DFT results

Formula; System; Functional; Remark; Result
low-density non-crystalline InGaZnO4 (mass density 5.53 g/cm³); "O atom (bonded to 2 In and 1 Ga; 2.47 Å from the defect) at interstitial H (charge -1; as a hydroxyl; nearest metals Zn at 2.5 Å, Zn at 2.5 Å, In at 2.6 Å, Ga at 2.7 Å and Ga at 2.9 Å)"; r2SCAN; "such values missed their lab check; a learned potential made the glass; metals trap two of the electrons, and in HSE06 such forms are almost never as stable as charge +1"; "quadrupole coupling C_Q of ¹⁷O 5.12 MHz; field-gradient asymmetry η 0.48"
a-In2O3; O atom (bonded to 3 In at 2.06 to 2.23 Å), defect-free, quenched sample 4; HSE06 on r2SCAN geometries; "such values missed their lab check; a learned potential made the glass"; quadrupole coupling C_Q of ¹⁷O 5.90 MHz
amorphous indium gallium zinc oxide with an atomic ratio of In:Ga:Zn = 2:1:1; O atom (bonded to 2 In, 1 Ga and 1 Zn at 2.02 to 2.22 Å), defect-free, quenched sample 4; r2SCAN with semicore states; "such values missed their lab check; a learned potential made the glass"; quadrupole coupling C_Q of ¹⁷O -1.17 MHz
amorphous In-Ga-O with In:Ga = 3:1; "O atom (bonded to 3 In; 3.06 Å from the defect) at interstitial H (charge -1; as H on metal; nearest metals In at 1.8 Å, In at 1.9 Å, Ga at 2.8 Å, Ga at 3.0 Å and Ga at 3.7 Å)"; r2SCAN; "such values missed their lab check; a learned potential made the glass; usually not the lowest form at this charge"; "quadrupole coupling C_Q of ¹⁷O 5.20 MHz; field-gradient asymmetry η 0.40"
amorphous indium gallium zinc oxide with an atomic ratio of In:Ga:Zn = 1:3:2; "O atom (bonded to 2 Ga and 1 Zn; 2.52 Å from the defect) at interstitial H (charge -1; as H on metal; nearest metals Ga at 1.6 Å, Zn at 1.8 Å, Ga at 3.0 Å, Ga at 3.3 Å and Zn at 3.4 Å)"; r2SCAN; "such values missed their lab check; a learned potential made the glass; usually not the lowest form at this charge"; "quadrupole coupling C_Q of ¹⁷O 4.83 MHz; field-gradient asymmetry η 0.72"
amorphous indium gallium zinc oxide with an atomic ratio of In:Ga:Zn = 5:1:3; "O atom (bonded to 1 In and 3 Zn; 2.88 Å from the defect) at an O vacancy (charge 0; the missing O was bonded to 2 In and 2 Zn; nearest metals In at 1.4 Å, Zn at 1.8 Å, Zn at 2.6 Å, In at 2.6 Å and Zn at 3.1 Å)"; LAK on r2SCAN geometries; "such values missed their lab check; a learned potential made the glass"; quadrupole coupling C_Q of ¹⁷O -1.52 MHz
amorphous In-Ga-Zn oxide (In:Ga:Zn = 3:1:2); "O atom (neighbours In at 2.12 Å (which has 4 O), In at 2.17 Å (5 O), Zn at 2.18 Å (4 O), In at 2.22 Å (5 O); 2.54 Å from the defect) at interstitial H (charge -1; as H on metal; nearest metals Zn at 1.8 Å, In at 1.8 Å, Ga at 2.3 Å, Zn at 2.6 Å and In at 3.5 Å)"; HSE06 on r2SCAN geometries; "such values missed their lab check; a learned potential made the glass; usually not the lowest form at this charge"; "quadrupole coupling C_Q of ¹⁷O -3.29 MHz; field-gradient asymmetry η 0.27"
amorphous In-Ga-Zn oxide (In:Ga:Zn = 1:4:1); "O atom (bonded to 2 Ga and 1 Zn; 3.98 Å from the defect) at an O vacancy holding one H (charge +1; as H on metal; the missing O was bonded to 3 Ga; nearest metals Ga at 1.8 Å, Ga at 2.0 Å, Ga at 2.1 Å, Ga at 2.8 Å and Ga at 3.4 Å)"; r2SCAN; "such values missed their lab check; a learned potential made the glass"; "quadrupole coupling C_Q of ¹⁷O 6.28 MHz; field-gradient asymmetry η 0.36"
amorphous indium gallium zinc oxide with an atomic ratio of In:Ga:Zn = 1:1:2; "O atom (bonded to 1 Ga and 2 Zn; 3.25 Å from the defect) at an O vacancy (charge +2; the missing O was bonded to 1 In, 1 Ga and 2 Zn; nearest metals Zn at 1.8 Å, In at 2.3 Å, Zn at 2.5 Å, Zn at 3.0 Å and Ga at 3.1 Å)"; LAK on r2SCAN geometries; "such values missed their lab check; a learned potential made the glass; includes a lasting rearrangement of the glass"; quadrupole coupling C_Q of ¹⁷O 4.04 MHz
amorphous indium gallium zinc oxide with an atomic ratio of In:Ga:Zn = 1:1:4; "O atom (bonded to 1 In and 3 Zn; 2.93 Å from the defect) at an O vacancy holding one H (charge +1; as H on metal; the missing O was bonded to 1 In, 1 Ga and 1 Zn; nearest metals In at 1.8 Å, Zn at 2.5 Å, Ga at 2.6 Å, In at 3.2 Å and Zn at 3.4 Å)"; LAK on r2SCAN geometries; "such values missed their lab check; a learned potential made the glass; the sign means little, as η is near 1"; quadrupole coupling C_Q of ¹⁷O 2.39 MHz
amorphous In-Ga-Zn oxide (In:Ga:Zn = 1:3:6); "O atom (bonded to 1 Ga and 3 Zn; 2.64 Å from the defect) at interstitial H (charge -1; as a hydroxyl; nearest metals Zn at 2.4 Å, Zn at 2.4 Å, Zn at 2.6 Å, Zn at 2.7 Å and In at 2.7 Å)"; LAK on r2SCAN geometries; "such values missed their lab check; a learned potential made the glass; it may ionize in a larger cell; metals trap two of the electrons, and in HSE06 such forms are almost never as stable as charge +1"; quadrupole coupling C_Q of ¹⁷O 1.96 MHz
amorphous indium gallium zinc oxide with an atomic ratio of In:Ga:Zn = 1:2:1; "O atom (bonded to 1 Ga and 2 Zn; 3.78 Å from the defect) at interstitial H (charge -1; as a hydroxyl; nearest metals Zn at 2.5 Å, Zn at 2.5 Å, Zn at 2.5 Å, Ga at 3.2 Å and Ga at 3.2 Å)"; HSE06 on r2SCAN geometries; "such values missed their lab check; a learned potential made the glass; metals trap two of the electrons, and in HSE06 such forms are almost never as stable as charge +1; includes a lasting rearrangement of the glass"; quadrupole coupling C_Q of ¹⁷O 3.04 MHz
amorphous indium gallium zinc oxide with an atomic ratio of In:Ga:Zn = 2:1:2; "O atom (bonded to 1 In and 2 Zn; to 1 In, 1 Ga and 2 Zn without the defect; 3.90 Å from the defect) at an O vacancy (charge +2; the missing O was bonded to 2 In and 1 Zn; nearest metals In at 2.1 Å, In at 2.4 Å, Zn at 2.7 Å, Ga at 3.1 Å and Zn at 3.4 Å)"; HSE06 on r2SCAN geometries; "such values missed their lab check; a learned potential made the glass"; quadrupole coupling C_Q of ¹⁷O 3.34 MHz
amorphous In-Ga oxide (In:Ga = 1:2); O atom (bonded to 3 Ga at 1.84 to 2.08 Å), defect-free, quenched sample 2; LAK on r2SCAN geometries; "such values missed their lab check; a learned potential made the glass"; quadrupole coupling C_Q of ¹⁷O 5.33 MHz
amorphous indium gallium zinc oxide with an atomic ratio of In:Ga:Zn = 4:1:1; "O atom (bonded to 2 In and 1 Ga; 1.84 Å from the defect) at an O vacancy holding two H (charge +2; as one H on metal and a hydroxyl; the missing O was bonded to 3 In and 1 Ga; nearest metals In at 2.2 Å, In at 2.2 Å, In at 2.3 Å, Ga at 2.4 Å and In at 3.1 Å)"; HSE06 on r2SCAN geometries; "such values missed their lab check; a learned potential made the glass"; quadrupole coupling C_Q of ¹⁷O 4.19 MHz
amorphous In-Ga-Zn oxide (In:Ga:Zn = 2:3:1); O atom (bonded to 3 In at 2.05 to 2.21 Å), defect-free, quenched sample 1; r2SCAN; "such values missed their lab check; a learned potential made the glass"; "quadrupole coupling C_Q of ¹⁷O 5.44 MHz; field-gradient asymmetry η 0.70"